At the r2SCAN+D3(BJ) level, the (100) face of ordered Rb0.5Li0.5Br in Immm (t_film = 6.4 Å) shows a theoretical Eg of 4.52 eV.
According to HSE06+D3(BJ), PdZrMoSe6 in Cm has a theoretical Eg of 0.00 eV.
According to DFT (PBEsol), Co4MnTi3 in Im-3m has a theoretical Eg of 0.00 eV.
At the HSE06 hybrid DFT level, a (010) film of CN (about 11 Å thick, with Ge for the outermost C) shows a theoretical Eg of 0.00 eV.
According to HISS, a (110) slab of Mg2MnS6Sc2 (about 10 Å thick, orientation given in the ordered crystal's axes, with oxygen in place of the outermost sulfur) has a theoretical Eg of 3.05 eV.
At the HSE06 hybrid DFT level, the (110) face of AlFeHfPt in F-43m (t_film = 8.7 Å) shows a theoretical Eg of 0.00 eV.
At the HSE06 hybrid DFT level, Ag3S6Sc2Y in P31m shows a theoretical Eg of 2.84 eV.
At the DFT (PBEsol) level, a (010) slab of Bi5Sb7 (t_film ≈ 13 Å, surface ∥ parent {11-20}_hex) (remark: doubtful: the gap is so narrow that the bands may be crossed or inverted) shows a theoretical Eg of 0.11 eV.
At the HSE06 hybrid DFT level, a (11-20) slab of AsISr2 (about 9 Å thick, orientation given in the ordered crystal's axes, with antimony in place of the outermost arsenic) shows a theoretical Eg of 1.63 eV.
According to HSE06 hybrid DFT, CuGe4La2NiRu2 in C222 has a theoretical Eg of 0.00 eV.
At the HISS level, ordered Cd0.4Zn0.6S0.4Te0.6 in R3m shows a theoretical Eg of 1.26 eV.
At the r2SCAN meta-GGA level, a (010) slab of NbW (~11 Å slab cut parallel to {100} of the cubic parent structure, with Ta occupying the outermost W sites) shows a theoretical Eg of 0.00 eV.